crystal & symmetry & theory & result \\
\hline
ZrF4 & Ccce & r2SCAN+rVV10 & mean atoms-in-molecules (AIM) charge on Zr 2.91 e; mean atoms-in-molecules (AIM) charge on F -0.73 e \\
monoclinic Rb$_3$Y$_2$ScO$_6$ & C2/m, monoclinic & r2SCAN shifted to the HSE06 gap & refractive index at 589 nm normal to the ab plane 1.83; n (E ∥ a, λ = 589 nm) 1.89; n (E ∥ b, λ = 589 nm) 1.89 \\